Crystal; Functional; Remark; Energy of the segregated solute minus that at its most stable site in bulk Ir [eV]
B diffusion along the fcc Ir Σ3[1-10](111) STGB; DFT-PBEsol; the same calculation in r2SCAN missed its lab check; 0.01